Within r²SCAN, AgZnGaTe3 [Cm] is found to have a bulk modulus of 47 GPa.
Ni3Mo2O8(TeO3) [C2/m] was studied in r2SCAN+U, where its net magnetic moment equals 0.00 μB per atom.
Within HSE06 with spin-orbit coupling, Li3Sc5Te8 [R-3m] is found to have a separation of the Weyl points nearest the Fermi level by HSE06 of 0.00 Å⁻¹ and a log10 of the conduction electrons per cm³ at 300 K by HSE06 of 21.24.
Hf2Zr2AuC3 [P63/mmc] was studied in r2SCAN, for the best-conducting or the mean polarisation (remark: above a zero of ε1 at 0.91 eV that is too damped to count), where its energy of the lowest plasmon for the best-conducting or the mean polarisation equals 15.76 eV.
scheelite-type NaNdW2O8 [I-4] was studied in r²SCAN, where its lattice thermal conductivity in its best direction at 300 K by the Boltzmann equation in r2SCAN equals 2.29 W/(m K).
Within G0W0 from r2SCAN, with spin-orbit coupling where it matters, at 300 K, BeZnSi2P4 [I-4] (start: r²SCAN, carriers: holes) is found to have a density-of-states mass of the holes by G0W0 of 1.08 mₑ.
Within r2SCAN, from the Fermi surface, C40 TaSi2 [P6_422] is found to have a mean plasma frequency of 3.65 eV. In the lab, TaSi2 (P6422) shows a plasma energy of 2.6 eV (optical).
Within isotropic Eliashberg theory in r2SCAN, Cu2Al [Cmcm] is found to have a superconducting temperature by isotropic Eliashberg theory of 0.0 K.
Within r²SCAN, Ti2Pd2Au(100) surface [Cmcm] is found to have a work function of 4.85 eV.
AgZn2O(BO3) [P21/c] (carriers: holes) was studied in HSE06 with spin-orbit coupling where it matters, at 300 K, where its density-of-states mass of the holes in HSE06 equals 6.92 mₑ.
Within r2SCAN+rVV10, K2CdGeTe4 [I-42m] is found to have a shear modulus of 13 GPa and a Young's modulus of 32 GPa.
Within r²SCAN, Sc3Zn2Al [Cmmm] is found to have a formation energy of -0.44 eV per atom.
Within r²SCAN, Ti5Be3 [P4/mmm] is found to have a net magnetic moment of 0.00 μB per atom.
Within r²SCAN, Y5GaS4 [I4/m] is found to have a phonon-limited resistivity at 300 K along the best direction in r2SCAN of 22.48 μΩ cm.
CaErTe2(10-17) surface [R-3m] was studied in r2SCAN+rVV10, where its work function equals 3.11 eV.
MgVO3 [P-1] was studied in r2SCAN+U, where its net magnetic moment equals 0.00 μB per atom.
Within r²SCAN, Ca2AuZn2P3 [P6_3/mmc] is found to have a volume of 19.9 Å³ per atom.
Within r²SCAN, YZnAlGe2 [P3m1] is found to have a net magnetic moment of 0.00 μB per atom.
CdBeTe2 [P-4m2] was studied in r2SCAN+rVV10, where its net magnetic moment equals 0.00 μB per atom.
Ba2MgTiO5 [Ima2] was studied in r2SCAN+U, where its shear modulus equals 47 GPa and its Young's modulus equals 117 GPa.
Within Meep, on r2SCAN+rVV10, In5Te6 [C2/m] (gap: HSE06) is found to have a mask's difference in best focus between two pitches of 9.6 nm and a contrast of the mask's dense lines of 95.1 %.
In4Sb2S9 [P2_1/m] was studied in r²SCAN, where its formation energy equals -0.54 eV per atom.
NdTaO4 [P2/c] was studied in r2SCAN with the gap of HSE06, with independent particles, where its film's extinction coefficient k at 365 nm equals 0.00 and its film's refractive index n at 365 nm equals 2.14.
Within r²SCAN, cubic Gd2O3 is found to have a bulk modulus of 142 GPa. Experiment gives it a bulk modulus of 118 GPa (C-type cubic, Birch-Murnaghan fit with B0' = 13.9, high-pressure XRD).